Simulation summary

With one-shot HSE06 on r2SCAN+rVV10 orbitals and geometries, we obtain for a freestanding Hf₀.₅Zr₀.₅O₂ membrane with (001) faces and 4 cation layers, derived from the monoclinic P21/c polymorph (Hf and Zr in alternate planes, with 2 × (O replaced by 2 F) on each face per 27 Å² cell) (remark: not checked against measurements; the k-mesh can miss a band edge) an IE (higher-E_vac face) of 10.40 eV, an ionisation energy I measured to the lower of the slab's two vacuum levels of 10.36 eV, an EA (higher-vacuum-level surface) of 4.65 eV, an electron affinity of the surface with the lower vacuum level of 4.60 eV and a calculated bandgap (counting any surface states) of 5.75 eV. With ωB97X-D3(BJ), we obtain for the gas-phase abstraction pathway from SiH₃N(CH₃)₂ + NH₂ to SiH₂N(CH₃)₂ + NH₃ a length of the reacting Si–H bond in the first reactant of 1.49 Å, a Mayer bond order of the reacting Si-H bond in the first reactant of 0.95 and a first reactant's Hirshfeld charge on silicon of 0.34 e. Calculations on an In atom (bonded to 6 O at 2.06 to 2.33 Å) in amorphous InGaZnO4 (cooled at 3 K/ps) (defect-free, quenched sample 4) with r2SCAN meta-GGA (remark: such values missed their lab check, which had only other elements; a learned potential made the glass; the sign means little, as η is near 1) yield a ¹¹⁵In C_Q of -226 MHz and an EFG asymmetry parameter η of 0.95. With PBE0-D3(BJ), we obtain for the gas-phase reaction IrF6 → IrF5 + F an interatomic distance from iridium to the fluorine atom of the leaving ligand in the reactant of 1.831 Å, a total Wiberg-Mayer bond index to the leaving ligand of 0.69, a compliance-based force constant of the bond that breaks of 518 N/m, a q_Bader(LG), reactant (LG = leaving group) of -0.48 e and a vertical electronic dissociation energy (unrelaxed fragments) of 361 kJ/mol. Calculations on the unimolecular decomposition of the free SiF₂ cation to F + SiF⁺ with ωB97M-V//ωB97X-D3(BJ) (remark: not checked against measurements) yield an E_diss at 0 K of 3.04 eV. With RPBE//r2SCAN+rVV10, we obtain for the reaction SiH2(g) + H* → SiH3* (insertion in a surface bond) at a surface Si atom on H-terminated Si(001)-(2×1) under +1.5% in-plane strain (2.44 nm² cell) (remark: not checked against measurements; a structure isn't fully relaxed) a ΔE_rxn from the separated reactants to the product of -2.48 eV. Calculations on the gas-phase dissociative electron attachment e⁻ + SnMe2(vinyl) → SnMe2 + C2H3⁻ with PBE0-D3(BJ)//ωB97X-D3(BJ) (remark: not checked against measurements) yield an Eth (thermochemical, 0 K) of 1.51 eV. With detailed balance with unit sticking on optB88-vdW//rev-vdW-DF2, we obtain for AlF2I adsorbed on Al/Ir-terminated IrAl(110) (remark: the same calculation in rev-vdW-DF2 missed its lab check on binding energies; a pose with a barely broken bond is lower; some starts fell apart, so it may be short-lived) a log10(k_des/s⁻¹) at 200 °C of -9.9, a log10(k_des/s⁻¹) at 300 °C of -5.2 and a log10(k_des/s⁻¹) at 400 °C of -1.9. Calculations on the reaction OH* + BuSH → SBu* + H2O (BuSH = butanethiol) on SiOCH model surface of methylated a-SiO₂ (2.8 Si-CH₃/nm², 1.4 OH/nm²) (1.45 nm² cell, gas at 10 Pa) with transition-state theory on r2SCAN+rVV10 (remark: this method missed its lab check on sticking probabilities; one patch of a glass that a learned potential made; the slab may have a lower form; with estimated vibrations) yield a base-10 logarithm of the per-site net rate in s⁻¹ at 150 °C, assuming no competing reactions of -12.8, a base-10 logarithm of the per-site net rate in s⁻¹ at 250 °C, assuming no competing reactions of -10.6, a base-10 logarithm of the per-site net rate in s⁻¹ at 350 °C, assuming no competing reactions of -9.1 and a base-10 logarithm of the per-site net rate in s⁻¹ at 450 °C, assuming no competing reactions of -8.0. With r2SCAN-D4/SMD//B3LYP-D4 with no outer waters and a literature proton hydration energy, we obtain for the aqueous half-reaction [RuO(H2O)5]²⁺ + e⁻ ⇌ [Ru(OH)2(H2O)4]⁺ (remark: the same calculation in ωB97M-V/SMD missed its lab check; the method's mean absolute error on like measurements is 0.26 V) a standard electrode potential vs SHE of 0.73 V. With r2SCAN+rVV10, we obtain for tetragonal (P42/nmc) Hf0.5Zr0.5O2 with Co on 3.12% of the cation sites and compensating vacancies on 1.56% of the O sites (stress-free, one quasi-random Zr16Hf15CoO63 cell) (remark: this method missed its lab check; the cell is held, and may deform if free) a mean strain-clamped static permittivity, electronic plus ionic of 61.4, an ε_min^S (static, smallest principal value) of 18.9, an intermediate principal static dielectric constant at constant strain of 77.7 and a largest principal static dielectric constant at fixed strain of 87.6. Calculations on atomic F adsorbed on Si-terminated tetragonal MoSi2(112) precovered with 9.7 F per nm² (1.24 nm² cell) with optB88-vdW//rev-vdW-DF2 (remark: the same calculation in rev-vdW-DF2 missed its lab check on clean surfaces; the surface itself rearranges; may include a further rebuilding of the surface) yield an E_ads (negative if bound) of -4.80 eV and a ΔE_ads relative to the clean surface (positive = weaker adsorption) of 0.79 eV. With ωB97M-V//ωB97X-D3(BJ), we obtain for the gas-phase dissociative ionization e⁻ + Si(O)HMe → Si(O)H⁺ (rearranged) + CH3 + 2 e⁻ (remark: not checked against measurements) an Eth (thermochemical, 0 K) of 9.63 eV. With RPBE//rev-vdW-DF2, we obtain for HCOO adsorbed on W(110) (1.14 nm² cell) an E_f/adsorbate (mean) at 0.9 per nm², gas references H₂O, CH₄ and H₂ of 0.98 eV, an E_f/adsorbate (mean) at 7.0 per nm², gas references H₂O, CH₄ and H₂ of 0.82 eV, an E_f/adsorbate (mean) at 7.9 per nm², gas references H₂O, CH₄ and H₂ of 1.10 eV and an E_f/adsorbate (mean) at 8.8 per nm², gas references H₂O, CH₄ and H₂ of 1.37 eV. With ωB97M-V/C-PCM//B3LYP-D4, we obtain for the aqueous Si(OH)F₂-OSiH₃ + HF reaction (Si–O cleavage, SiO₂ cluster model) (3 further explicit waters, etchant at 1 mol/L, an alternative to the lowest path found, associative path) (remark: this method missed its lab check) an activation free energy at 25 °C (largest rise from the reactants or any earlier minimum) of 42.0 kJ/mol. With r2SCAN meta-GGA, we obtain for a N_O-V_O pair in m-zirconium dioxide (charge +1, on the O site with 3 Zr at 2.05 to 2.16 Å and the O site with 4 Zr at 2.15 to 2.27 Å, atom: O with 4 Zr at 2.04 to 2.32 Å, 4.1 Å from the defect) a ground-state Bader charge of O of -1.33 e and a change in O Bader charge relative to the perfect crystal of 0.03 e. Calculations on the reaction O-H* + MoO2Br2 → O-MoO2Br* + HBr on native copper oxide modeled as Cu₂O(100) with 5.6 bridging OH nm⁻² (1.43 nm² cell, gas at 10 Pa) with transition-state theory on rev-vdW-DF2//r2SCAN+rVV10 (remark: not checked against measurements) yield an Arrhenius activation energy for desorption of the gaseous product at 250 °C of 0.31 eV and a log10 k_des (k_des in s⁻¹) for the gaseous product at 250 °C of 11.9. With r2SCAN on HSE06 geometries, we obtain for B_Hf in monoclinic hafnia (charge 0, spin 1/2, about C1 symmetry, nucleus: O with 3 Hf at 2.08 to 2.19 Å and 1 O at 2.19 Å, 2.19 Å from the atom with the most spin) (remark: in a test radical the isotropic part was over 25% off the all-electron value) an isotropic hyperfine interaction with the oxygen-17 nucleus of -68.5 MHz and an anisotropic ¹⁷O hyperfine coupling constant b (A∥ = a + 2b) of -50.4 MHz. With optB88-vdW//r2SCAN+rVV10, we obtain for the reaction OH* + HCOOH → O2CH* + H2O on amorphous Al2O3 with 7.2 OH per nm² (1.11 nm² cell) (remark: not checked against measurements; one patch of a glass that a learned potential made; other bonds change too; the slab has a lower form) a ΔEr for non-interacting reactants going to non-interacting products of -0.09 eV and a byproduct desorption energy, E_des of 1.13 eV. Calculations on the product complex of the gas-phase protolysis Ir(acac)3 + HCl → Ir(acac)2Cl + Hacac (singlet; Hacac: acetylacetone (enol), acac: acetylacetonate) with PW6B95-D3(BJ)//ωB97X-D3(BJ) (remark: not checked against measurements) yield a H(298 K) − ΣH(free reactants, 298 K) of -29.5 kJ/mol. Calculations on Pca2₁ ZrO₂ with 3.12% Mn on cation sites, compensated by vacancies on 1.56% of O sites (stress-free, one quasi-random Zr31MnO63 cell, uniform polarization reversal through the tetragonal structure) with r2SCAN+rVV10 yield a mean anion displacement relative to the cations of 0.540 Å and an effective charge of an anion over its travel of -1.97 e. With ωB97M-V/SMD//B3LYP-D4 with 12 explicit outer waters and a learned potential's vibrations, we obtain for the aqueous conversion of [Zr(C3H4O3)(OH)2(H2O)3] (capped trigonal prismatic, singlet, ligand bound by 1 alcohol O and 1 carboxyl O) to [Zr(C3H4O3)(OH)2(H2O)2] (octahedral, singlet, ligand bound by 1 alcohol O and 1 carboxyl O) (balanced by liquid water; ligand, in any protonation state: L-lactate) (remark: not checked against measurements; unsure by about 10 kJ/mol) a ΔG° at 25 °C of 9.0 kJ/mol. With optB88-vdW//rev-vdW-DF2, we obtain for a chemisorbed O atom on acac-modified Ru(0001) (ligand density 2.5 nm⁻²) (1.59 nm² cell, acac: acetylacetonate) (remark: the same calculation in rev-vdW-DF2 missed its lab check on clean surfaces) a formation energy with H₂O(g) and H₂(g) as reference states of -0.69 eV. Calculations on the reaction Ru(Me-amd)2(CO)* → Ru(Me-amd)(CO)* + Me-amd* on Al-terminated RuAl(100) (Me-amd: N,N'-dimethylacetamidinate) with harmonic transition-state theory on r2SCAN+rVV10//rev-vdW-DF2 (remark: the same calculation in rev-vdW-DF2 missed its lab check on barriers; the barrier may be too low, as DFT didn't follow the whole path) yield a log10 k_fwd (s⁻¹) at 200 °C of 7.8, a log10 k_fwd (s⁻¹) at 300 °C of 8.8, a log10 k_fwd (s⁻¹) at 400 °C of 9.5 and a log10 kb (s⁻¹ per site, unit coverages) at 300 °C of 2.6.